When CuHg<sub>2</sub>GaSe<sub>4</sub> in I-4 is calculated with r2SCAN+rVV10, the gallium 4p occupation number per atom is 1.7, the selenium 4p occupation number per atom is 4.8 and the selenium 4p band centre (filled states only, Fermi level at zero) is -3.32 eV.
We ran r2SCAN+rVV10 on HfZr2S6 in C2/m and found that its hafnium 5d occupation number per atom is 2.6, its zirconium 4d occupation number per atom is 2.6, its sulfur 3p occupation number per atom is 4.6 and its occupied S 3p band center relative to the valence band maximum is -2.43 eV.
When MgZrZn10 in Pmmm is calculated with r²SCAN, the zirconium 4d occupation number per atom is 3.8, the zirconium 4d band centre (filled states only, Fermi level at zero) is -1.82 eV, the zinc 3d occupation number per atom is 10 and the zinc 3d band centre (filled states only, Fermi level at zero) is -7.99 eV.
When Bi4Te2O9Br2 in P4mm is calculated with r2SCAN+rVV10, the bismuth 6s occupation number per atom is 1.8, the occupied Bi 6s band center relative to the valence band maximum is -8.27 eV, the bismuth 6p occupation number per atom is 1.3, the occupied Bi 6p band center relative to the valence band maximum is -3.68 eV, the tellurium 5s occupation number per atom is 1.4 and the occupied Te 5s band center relative to the valence band maximum is -8.60 eV.
We ran r²SCAN on Sr2ScVO6 in Fm-3m and found that its scandium 3d occupation number per atom is 1.3, its occupied Sc 3d band center relative to the valence band maximum is -2.87 eV, its vanadium 3d occupation number per atom is 2.8, its occupied V 3d band center relative to the valence band maximum is -3.91 eV, its oxygen 2p occupation number per atom is 5.0 and its occupied O 2p band center relative to the valence band maximum is -2.26 eV.
When LaZn<sub>2</sub>AlSi in Imm2 is calculated with r²SCAN, the aluminum 3p occupation number per atom is 2.5, the aluminum 3p band centre (filled states only, Fermi level at zero) is -3.78 eV, the silicon 3p occupation number per atom is 3.2 and the silicon 3p band centre (filled states only, Fermi level at zero) is -3.50 eV.
When CaAu<sub>2</sub>SnGe in P4/nmm is calculated with r²SCAN, the gold 5d occupation number per atom is 9.6, the gold 5d band centre (filled states only, Fermi level at zero) is -5.14 eV, the tin 5s occupation number per atom is 1.6, the tin 5s band centre (filled states only, Fermi level at zero) is -7.37 eV, the tin 5p occupation number per atom is 2.9 and the tin 5p band centre (filled states only, Fermi level at zero) is -3.54 eV.
When CsNbO(SO<sub>4</sub>)<sub>2</sub> in Pnma is calculated with r²SCAN, the oxygen 2p occupation number per atom is 4.8 and the occupied O 2p band center relative to the valence band maximum is -2.69 eV.
We ran r²SCAN on SrMgAg4Al2 in R-3m and found that its silver 4d occupation number per atom is 9.8, its silver 4d band centre (filled states only, Fermi level at zero) is -5.48 eV, its aluminum 3p occupation number per atom is 3.0 and its aluminum 3p band centre (filled states only, Fermi level at zero) is -2.67 eV.
We ran r²SCAN on calcium metavanadate in C2/c and found that its vanadium 3d occupation number per atom is 2.9, its occupied V 3d band center relative to the valence band maximum is -2.82 eV, its oxygen 2p occupation number per atom is 4.8 and its occupied O 2p band center relative to the valence band maximum is -1.73 eV.
When TlMn<sub>3</sub>(CO<sub>3</sub>)<sub>4</sub> in R32 is calculated with r2SCAN+U, the carbon 2p occupation number per atom is 1.4, the carbon 2p band centre (filled states only, Fermi level at zero) is -7.30 eV, the oxygen 2p occupation number per atom is 4.8 and the oxygen 2p band centre (filled states only, Fermi level at zero) is -4.52 eV.
When WBr3Cl in P-1, No. 2 is calculated with r2SCAN+U+rVV10, the tungsten 5d occupation number per atom is 4.3, the occupied W 5d band center relative to the valence band maximum is -3.72 eV, the bromine 4p occupation number per atom is 5.3, the occupied Br 4p band center relative to the valence band maximum is -2.48 eV, the chlorine 3p occupation number per atom is 5.3 and the occupied Cl 3p band center relative to the valence band maximum is -4.09 eV.